Simulation summary

RuPd2NiGe2 (ruthenium palladium nickel germanide) [No. 115], neutral vacant Ni site (VNi), pure-element reservoirs, 24-atom supercell / SevenNet-0 (machine-learned potential) / defect formation energy 0.27 eV
manganese(II) metaphosphate [No. 162], neutral O self-interstitial (O(i)), pure-element reservoirs, 27-atom supercell / PBE (remark: doubtful: it includes the strain energy of another functional's geometry) / defect formation energy 3.49 eV
ordered MoSSe0.5Te0.5 [No. 156], neutral vacant Mo site (VMo) (site 4 of 4), pure-element reservoirs, 36-atom supercell / LDA (remark: doubtful: it includes the strain energy of another functional's geometry) / defect formation energy 5.50 eV
ordered Zr0.5Ti0.5S2 [No. 164], neutral vacant Zr site (VZr), biaxially strained by +1% in the (0001) plane, supercell of 24 atoms, pure-element chemical potentials / PET-OMat-S+D3(BJ) (machine-learned potential) / defect formation energy 8.99 eV